Calculated properties

At the r2SCAN+U level, Ca2FeCrO5 [Ima2] shows an E_form of -2.63 eV atom⁻¹.